Computed values

Formula, Space group, Theory, Remark, E_form [eV atom⁻¹], measured
trigonal magnesium antimonide, -, LAK, -, -0.32, "formation enthalpy -300 kJ/mol (hexagonal, 298 K)"
Li₂ZnTiO₄, P6̄m2, PBE, -, -2.20, -
IrNi₃Si₈, P4/mmm, PBEsol, -, -0.50, -
LiCrAsI, P3m1, TPSS, doubtful: it includes the strain energy of another functional's geometry, -0.44, -